## intermediate in the aqueous cleavage of the Sn-N bond of SnF3-NHSn(OH)3 (a cluster model of the oxidised surface of a nitride of Sn) by HF with H3O⁺, 3 further explicit waters, etchant at 1 mol/L, its parts already together, a path on which the metal first binds the new group; at this point: with the bond whole and a new group other than water on the metal
ωB97M-V/SMD//B3LYP-D4 results
Sn-N Wiberg bond order (bond to the leaving group): 0.48
intrinsic atomic orbital charge on the central Sn: 2.10 e
intrinsic atomic orbital charge on the leaving N: -0.94 e
Sn-O Wiberg bond order (new bond): 0.39